[rev-vdW-DF2//r2SCAN+rVV10] hydroxylated m-ZrO2(-111) (4.5 bridging OH/nm²) after adsorption of 3.0 HF/nm², simulation cell with a 1.33 nm² cross-section parallel to the surface (remark: a rebuilt layer, which a real surface needn't reach): vacuum potential energy step change from the unmodified surface, relative to the deep-slab potential = 0.50 eV
[RPBE//r2SCAN+rVV10] rearranged form of amorphous SiO2 with free OH, after adsorbing 4.1 HCl per nm², removal of one surface atom as SiCl4(g), 1.45 nm² cell (remark: not checked against measurements; a rebuilt layer, which a real surface needn't reach; an upper bound; one patch of a glass that a learned potential made): energy of removal at the most favourable site found, using surface ligands where any are needed = 4.66 eV
[optB88-vdW//rev-vdW-DF2] elementary step MoF2(ads) + H(ads) → MoF(ads) + HF(ads) on the Si-terminated (110) surface of Mo3Si (remark: this method puts whole depositions too far uphill): ΔEr (each adsorbed species calculated separately) = 0.57 eV
[r2SCAN] amorphous Ga-Zn-O with Ga:Zn = 1:2, O atom (bonded to 1 Ga and 3 Zn; 3.70 Å from the defect) at interstitial H (charge -1; as H on metal; nearest metals Zn at 1.6 Å, Zn at 1.8 Å, Ga at 2.8 Å, Ga at 2.9 Å and Ga at 3.1 Å) (remark: not checked against measurements; a learned potential made the glass; usually not the lowest form at this charge; without the cell's charged background, about 0.2 eV higher per unit of positive charge; with the core hole its sign may differ): O 1s binding energy shift in the initial-state approximation, relative to the O mean in the pristine film = -0.74 eV, initial-state chemical shift of the O 1s XPS binding energy from the same atom's defect-free value = 0.02 eV